[r2SCAN+rVV10] free-standing (100) slab of tetragonal (P42/nmc) ZrO₂ with 4 cation layers, 3.6 x 3.6 x 5.2 Å reference cell for hkl, uncovered surfaces (remark: not checked against measurements; the film left that phase as it relaxed, and what it became depends on the search): mean cation q_Bader (cation layer 1 from the surface, two-face average) = 2.61 e, mean cation q_Bader (cation layer 2 from the surface, two-face average) = 2.63 e
[r2SCAN + Landauer transport] O guest atoms at the symmetric (11-21)[1-100] tilt boundary of hcp Ru, interstitial solute, areal density 1.19 nm⁻² (remark: this method missed its lab check on pure metals' clean boundaries; may not be converged): ΔγGB (specific resistance change from the clean GB) = 0.11 fΩ m², specific resistance = 0.506 fΩ m², mean electron reflectivity = 44.2 %, Landauer–Büttiker conductance per unit area = 0.8738 ×10¹⁵ S/m²
[r2SCAN] amorphous indium gallium zinc oxide with an atomic ratio of In:Ga:Zn = 5:1:6, O atom (bonded to 4 Zn; 3.76 Å from the defect) at an O vacancy holding one H (charge +1; as H on metal; the missing O was bonded to 1 In, 1 Ga and 2 Zn; nearest metals Zn at 1.9 Å, In at 2.0 Å, Ga at 2.9 Å, Zn at 3.5 Å and Zn at 3.6 Å) (remark: such values missed their lab check; a learned potential made the glass; includes a lasting rearrangement of the glass): ¹⁷O NMR quadrupolar coupling parameter C_Q = -1.96 MHz, EFG asymmetry parameter η = 0.42
[r2SCAN with HSE06 band edges] HfO2 in P42/nmc, interstitial Fe, in the growth that favours it most, with chemical potentials relative to the elements of 0 eV for Fe (remark: a lower state may be missing; not checked against measurements): defect formation energy at the valence band maximum (q = +5) = -9.79 eV, defect formation energy at the valence band maximum (q = +4) = -8.48 eV, defect formation energy at the valence band maximum (q = +3) = -6.43 eV, defect formation energy at the valence band maximum (q = +2) = -3.65 eV, defect formation energy at the valence band maximum (q = +1) = -0.11 eV, defect formation energy at the valence band maximum (q = 0) = 4.88 eV
[LAK on r2SCAN geometries] amorphous indium gallium oxide with an atomic In:Ga ratio of 1:5, Ga atom (bonded to 4 O; 3.80 Å from the defect) at an O vacancy (charge +2; the missing O was bonded to 1 In and 2 Ga; nearest metals Ga at 2.0 Å, In at 2.4 Å, Ga at 2.5 Å, Ga at 3.4 Å and Ga at 3.7 Å) (remark: such values missed their lab check; a learned potential made the glass; the structure isn't a minimum in HSE06; includes a lasting rearrangement of the glass): ⁷¹Ga quadrupole coupling constant (C_Q) = 28.0 MHz
[ωB97M-V/SMD//B3LYP-D4 with no outer waters] C₂H₃O₃ monoanion in an aqueous medium, singlet, protonated at alcohol O; ligand, in any protonation state: glycolate: most negative donor atom charge (IAO) = -0.77 e, net atomic charge of the most positive H from IAO population analysis = 0.384 e
[transition-state theory with Eckart tunneling on ωB97M-V//ωB97X-D3(BJ)] gas-phase reaction MoF6 + C6H5OH → Mo(OC6H5)F5 + HF, second reactant: a molecular model of a phenolic hydroxyl; surface modeled: an oxidised carbon mask, or a resist (remark: not checked against measurements): log₁₀ of the rate coefficient in cm³ molecule⁻¹ s⁻¹ at 100 °C in the high-pressure limit = -23.0, log₁₀ of the rate coefficient in cm³ molecule⁻¹ s⁻¹ at 200 °C in the high-pressure limit = -21.4, log₁₀ of the rate coefficient in cm³ molecule⁻¹ s⁻¹ at 300 °C in the high-pressure limit = -20.4, log₁₀ of the rate coefficient in cm³ molecule⁻¹ s⁻¹ at 400 °C in the high-pressure limit = -19.6
[r2SCAN] hydrogen substituting for oxygen (H_O) in a-InGaZnO₄ at a low density of 5.24 g/cm³, q = -1, H–Ga = 1.64 and 1.84 Å, nearest O at 2.67 Å from H (remark: a learned potential made the glass; this method's wavenumbers just missed their lab check): maximum harmonic vibrational wavenumber of H = 1584 cm⁻¹, net Bader charge of H = -0.46 e